First-principles data

Within LDA, a neutral Te-on-Bi antisite in a sheet of SrBiTe2F (20-atom cell) is found to have a computed E_gap (HOMO-LUMO) of 0.000 eV.

Substitutional Bi on the Si site (BiSi) in B20 cobalt monosilicide (space group P2₁3, #198) (1 in 16) was studied in PBE, where its computed E_gap (HOMO-LUMO) equals 0.000 eV.

Within PBE0, Co substituting for Cu (site 1 of 2) in Cu2ZnGeTe4 (space group I-4) (under +0.8% of biaxial strain in the (001) plane, 25% Co) is found to have a computed E_gap (HOMO-LUMO) of 0.000 eV, a cell spin magnetic moment of 2 μB and a largest single-site spin moment (m_max) of 2.065 μB.

Substitutional Fe on the Ti site (FeTi) in orthorhombic BaPbTi₂O₆ (barium lead titanium oxide) (space group Imm2, #44) (25% Fe) was studied in PBE0, where its computed E_gap (HOMO-LUMO) equals 1.656 eV, its cell spin magnetic moment equals 4 μB and its largest single-site spin moment (m_max) equals 3.258 μB.

Within HSE03, substitutional S on the Cl site (SCl) (next to 2 Ti) in a sheet of Cl₂O₂TiZn (1 in 8) is found to have a computed E_gap (HOMO-LUMO) of 1.925 eV, a cell spin magnetic moment of 1 μB and a largest single-site spin moment (m_max) of 0.550 μB.

Within rev-vdW-DF2, hexagonal SnMoS₄ (tin molybdenum sulfide) (space group P-6m2, #187) is found to have a computed E_gap (HOMO-LUMO) of 0.057 eV.

Within r2SCAN, substitutional As on the Ge site (AsGe) (site 4 of 4) in trigonal GeSiSn (space group P3m1, #156) (25% As) is found to have a computed E_gap (HOMO-LUMO) of 0.000 eV.

A neutral Sn vacancy in SiSn (space group F-43m) (32-atom cell) was studied in PBEsol (remark: doubtful: the moment doesn't fit the electron count, so bands are partly filled on this k-mesh), where its computed E_gap (HOMO-LUMO) equals 0.000 eV.

Within PBEsol, substitutional I on the Se site (ISe) in stannite copper zinc tin selenide (1 in 20) is found to have a computed E_gap (HOMO-LUMO) of 0.000 eV.

Substitutional Br on the S site (BrS) (site 2 of 3) in hexagonal CNa₂SSr₂ (space group P-6, #174) (1 in 6) was studied in HSE06, where its computed E_gap (HOMO-LUMO) equals 0.000 eV.

Within r2SCAN, a neutral vacant N site (VN) (next to 3 Al and 3 Y) in trigonal YScAlN₃ (yttrium scandium aluminum nitride) (space group P3m1, #156) (24-atom cell) is found to have a computed E_gap (HOMO-LUMO) of 0.000 eV.

monoclinic ordered Ga₀.₇₅In₀.₂₅Sb (space group Cm, #8) was studied in r2SCAN+D4, where its computed E_gap (HOMO-LUMO) equals 0.058 eV.